We ran HSE06+D3 on C16H28CuN2O2 in C2/c (-2.25% biaxial strain in the (100) plane) and found that its longest C–X distance (X = first-shell neighbor) is 1.504 Å.

When C$_5$FeO$_5$ in C2/c, No. 15 (biaxially strained by -1.2% in the (100) plane) is calculated with HSE06+D3, the longest C–X distance (X = first-shell neighbor) is 1.146 Å.

When C$_3$Si$_2$ in Imm2, No. 44 (at 3 gigapascals) is calculated with r2SCAN+rVV10, the longest C–X distance (X = first-shell neighbor) is 1.789 Å and the (V − V$_0$)/V$_0$ is -3.495 %.

When C6H12Se2 in P-1 (at 2 GPa) is calculated with HSE06+D3, the longest C–X distance (X = first-shell neighbor) is 1.484 Å and the (V − V$_0$)/V$_0$ is -14.40 %.